[r2SCAN] AgCrSnSe2S2 in Imm2: gap slope with pressure = 13.4 meV/GPa, calculated gap slope with log volume = -0.94 eV, calculated least direct gap slope with log volume = -0.94 eV, log moment slope with log volume = 0.50, hydrostatic bulk modulus = 70.0 GPa
[r2SCAN] tetragonal Ca2FeSbO6 in I4/m, tetragonal: Curie Weiss temperature = -254 K
[r2SCAN] orthorhombic Ag14AlSn in Amm2, orthorhombic: field gradient Vzz (Al) = 0.54 ×10²¹ V/m², field gradient's asymmetry (Al) = 0.22, quadrupole coupling size (Al) = 1.92 MHz, highest NQR line (Al) = 0.570 MHz
[r2SCAN] Y2Ga2Al3 in C2/m: volume = 20.0 Å³ per atom
[r2SCAN+rVV10] VSiTe in P4/nmm: plasma frequency = 2.28 eV, rms Fermi velocity = 2.47 ×10⁵ m/s, resistivity times mean free path = 24.7 ×10⁻¹⁶ Ω m², lowest plasma frequency = 1.56 eV, highest plasma frequency = 2.56 eV, resistivity times mean free path along best axis = 19.6 ×10⁻¹⁶ Ω m²
[HSE06] triclinic C27H29NO6S in P1, triclinic: calculated band gap = 4.39 eV
[r2SCAN+rVV10] Mg3MnTe4 in P-4m2: bulk over shear modulus = 3.08, longitudinal sound speed = 3.74 km/s, transverse sound speed = 1.78 km/s, mean sound speed = 2.00 km/s, Debye temperature = 186 K, minimum lattice thermal conductivity = 0.40 W/(m K)
[r2SCAN] Ti2CrPt in P4/mmm: mean interband ε2 from 800 to 2500 nm = 34
[r2SCAN+U+rVV10] Rb3KMn2Cl8 in P-3m1: electrons per atom (filled shells, Cl 3p) = 5.7, band centre from the valence band top (filled shells, Cl 3p) = -1.75 eV
[r2SCAN] cubic Hf2MnCu in Fm-3m, cubic: nearest neighbours (Hf–Cu) = 2.75 Å, nearest neighbours (Hf–Mn) = 2.75 Å
[r2SCAN] tetragonal RbLi2PbF5 in P4/mmm, tetragonal: volume = 13.9 Å³ per atom
[r2SCAN+U] triclinic Li2MnV(PO4)2F2 in P-1, triclinic: formation energy = -2.65 eV per atom
[r2SCAN] Zr2Pd in I4/mcm: permittivity at 633 nm (ε1) = -8.4, permittivity at 633 nm (ε2) = 23
[r2SCAN+U shifted to the HSE06 gap] monoclinic Ba2CrO4 in P21/c, monoclinic: refractive index at long wavelengths = 1.94, electronic permittivity = 3.76, refractive index at 589 nm = 1.99, birefringence at long wavelengths = 0.074, birefringence at 589 nm = 0.083, Abbe number = 26
[r2SCAN+U] orthorhombic MgFeAl6Si2O12(BO3)2 in Pmc21, orthorhombic: volume = 11.0 Å³ per atom
[r2SCAN+rVV10 shifted to the HSE06 gap] triclinic C3H9AsN6O4 in P-1, triclinic: refractive index at 589 nm (at 47° from a) = 1.51, refractive index at 589 nm (at 37° from b) = 1.78, refractive index at 589 nm (at 48° from a) = 1.82
[r2SCAN+rVV10] tetragonal ReOF3 in P42/mnm, tetragonal: quadrupole coupling size (O) = 1.18 MHz, highest NQR line (O) = 0.349 MHz
[r2SCAN+U] double perovskite Mn2FeReO6: gap slope with pressure = -6.4 meV/GPa, calculated gap slope with log volume = 0.95 eV, calculated least direct gap slope with log volume = 0.51 eV, log moment slope with log volume = 0.03, hydrostatic bulk modulus = 148 GPa
[r2SCAN+U] triclinic Li2PbPuCl8 in P-1, triclinic: electrons per atom (filled shells, Cl 3p) = 5.4, band centre from the valence band top (filled shells, Cl 3p) = -1.79 eV
[r2SCAN+rVV10] triclinic C8H4FN3O3 in P-1, triclinic: mean Bader basin volume (C) = 8.3 Å³, mean Bader basin volume (H) = 4.7 Å³, mean Bader basin volume (O) = 16.5 Å³, mean Bader basin volume (N) = 12.1 Å³, mean Bader basin volume (F) = 15.2 Å³
[r2SCAN] Ba2Mg3Ga2 in C2/m: quadrupole coupling size (Ga) = 21.5 MHz, highest NQR line (Ga) = 10.8 MHz
[r2SCAN+rVV10] orthorhombic Rb5AsS4Cl2 in Amm2, orthorhombic: quadrupole coupling size (Cl) = 3.56 MHz, highest NQR line (Cl) = 1.81 MHz
[r2SCAN] orthorhombic Sc12Co5Zn in Immm, orthorhombic: net magnetic moment = 0.00 μB per atom
[r2SCAN] rhombohedral K2Cu2IrO6 in R-3m, rhombohedral: volume = 14.2 Å³ per atom